Simulation summary

According to transition-state theory on PBEsol with r²SCAN+rVV10's prefactor, a lone Mo adatom at a step of Ir(100) whose edge runs along a close-packed row (remark: the same calculation in r2SCAN+rVV10 missed its lab check on barriers; the prefactor is assumed, and may be tenfold off) has an exchange rate per path for step descent at 25 °C of 1.8e-08 s⁻¹, an exchange rate per path for step descent at 100 °C of 0.00022 s⁻¹, an exchange rate per path for step descent at 250 °C of 9.8 s⁻¹ and an exchange rate per path for step descent at 400 °C of 3800 s⁻¹.

At the transition-state theory on r²SCAN+rVV10 level, a lone Rh adatom at a step of Cu(100) whose edge runs along a close-packed row (remark: this method missed its lab check on barriers; the adatom is metastable, as it's lower once it enters or rearranges the surface; the prefactor is assumed, and may be tenfold off) shows an exchange rate per path for step descent at 25 °C of 8900 s⁻¹, an exchange rate per path for step descent at 100 °C of 490000 s⁻¹, an exchange rate per path for step descent at 250 °C of 4.7e+07 s⁻¹ and an exchange rate per path for step descent at 400 °C of 5.8e+08 s⁻¹.